Computed values

We ran r2SCAN-D4//ωB97X-D3(BJ) on the gas-phase dissociation HfCl2(NMe2)2 → HfCl2(NMe2) + NMe2 (remark: not checked against measurements) and found that its BDE at 0 K is 3.93 eV.
We ran r2SCAN-D4//ωB97X-D3(BJ) on the reaction InH3(CO)(g) → InH2(CO)(g) + H(g) (remark: not checked against measurements) and found that its BDE at 0 K is 2.93 eV.
We ran ωB97M-V//ωB97X-D3(BJ) on the gas-phase dissociation Te(tBu)F → TeF + tBu (remark: not checked against measurements) and found that its BDE at 0 K is 2.09 eV.
When the reaction CBr2I(g) → CBr2(g) + I(g) is calculated with B2GP-PLYP-D3(BJ)//ωB97X-D3(BJ) (remark: not checked against measurements), the BDE at 0 K is 1.82 eV.
When the gas-phase dissociation AlCl(OEt) → AlCl + OEt is calculated with ωB97M-V//ωB97X-D3(BJ) (remark: not checked against measurements; a structure keeps a stray imaginary mode), the BDE at 0 K is 2.56 eV.
We ran ωB97M-V//ωB97X-D3(BJ) on the gas-phase dissociation acnac → CH3C(O)CHC(CH3)N + CH3 (parent molecule: the neutral radical of the 4-methylamino-3-penten-2-onato ligand) (remark: not checked against measurements) and found that its BDE at 0 K is 3.06 eV.
We ran CCSD(T)//ωB97X-D3(BJ) on the loss of OH from GaH2(OH) to give GaH2 in the gas phase (remark: not checked against measurements) and found that its BDE at 0 K is 4.67 eV.
We ran PBE0-D3(BJ)//ωB97X-D3(BJ) on the reaction GeBr3I(g) → GeBr2I(g) + Br(g) (remark: not checked against measurements) and found that its BDE at 0 K is 2.97 eV.
When the gas-phase dissociation GeMe2Br → GeMe2 + Br is calculated with PBE0-D3(BJ)//ωB97X-D3(BJ) (remark: not checked against measurements; a structure keeps a stray imaginary mode), the BDE at 0 K is 2.71 eV.
We ran r2SCAN-D4//ωB97X-D3(BJ) on the reaction IrOBr2(g) → IrOBr(g) + Br(g) (remark: not checked against measurements; includes a large, rough spin-orbit shift) and found that its BDE at 0 K is 2.90 eV.
When the separation of gas-phase Ru(OAc) into neutral Ru and OAc fragments is calculated with PBE0-D3(BJ)//ωB97X-D3(BJ) (remark: not checked against measurements; an atom's spin-orbit lowering may be too small), the BDE at 0 K is 3.42 eV.
We ran B2GP-PLYP-D3(BJ)//ωB97X-D3(BJ) on the gas-phase dissociation Mg(iPr)Cl → MgCl + iPr (remark: not checked against measurements) and found that its BDE at 0 K is 2.11 eV.
When the reaction CoI2(g) → CoI(g) + I(g) is calculated with r2SCAN-D4//ωB97X-D3(BJ) (remark: not checked against measurements; includes a large, rough spin-orbit shift), the BDE at 0 K is 3.10 eV.
When the gas-phase dissociation c-C4F6 → C4F5 (SMILES F[C]1C(F)=C(F)C1(F)F) + F (parent molecule: hexafluorocyclobutene) is calculated with B2GP-PLYP-D3(BJ)//ωB97X-D3(BJ) (remark: not checked against measurements), the BDE at 0 K is 4.91 eV.
When the gas-phase dissociation Ir(C5Me5)(CO)2 → Ir(C5Me5)(CO) + CO is calculated with PBE0-D3(BJ)//ωB97X-D3(BJ) (remark: not checked against measurements; a ground state's spin is unsure), the BDE at 0 K is 3.02 eV.
When the gas-phase dissociation GeF4(NCMe) → GeF4 + MeCN (NCMe: acetonitrile) is calculated with ωB97M-V//ωB97X-D3(BJ) (remark: not checked against measurements), the BDE at 0 K is 0.33 eV.
We ran ωB97M-V//ωB97X-D3(BJ) on the reaction SiH4(g) → SiH3(g) + H(g) (remark: not checked against measurements) and found that its BDE at 0 K is 3.92 eV.
We ran CCSD(T)//ωB97X-D3(BJ) on the gas-phase dissociation InMe2(SH) → InMe2 + SH (remark: not checked against measurements) and found that its BDE at 0 K is 3.42 eV.
When the reaction RuOF3(g) → RuOF2(g) + F(g) is calculated with ωB97M-V//ωB97X-D3(BJ) (remark: not checked against measurements), the BDE at 0 K is 2.93 eV.
When the gas-phase dissociation EtOH → CH2OH + CH3 (parent molecule: ethanol) is calculated with ωB97M-V//ωB97X-D3(BJ) (remark: not checked against measurements), the BDE at 0 K is 3.68 eV.
When the gas-phase dissociation IrI3 → IrI2 + I is calculated with r2SCAN-D4//ωB97X-D3(BJ) (remark: not checked against measurements; includes a large, rough spin-orbit shift; a ground state's spin is unsure), the BDE at 0 K is 1.49 eV.
When the gas-phase dissociation IrMe(CO)2 → IrMe(CO) + CO is calculated with CCSD(T)//ωB97X-D3(BJ) (remark: not checked against measurements), the BDE at 0 K is 1.89 eV.
We ran PBE0-D3(BJ)//ωB97X-D3(BJ) on the gas-phase dissociation Ga(NEt2)3 → Ga(NEt2)2 + NEt2 (remark: not checked against measurements) and found that its BDE at 0 K is 2.98 eV.
We ran CCSD(T)//ωB97X-D3(BJ) on the gas-phase dissociation SiMe(OEt) → Si(OEt) + CH3 (remark: not checked against measurements) and found that its BDE at 0 K is 3.14 eV.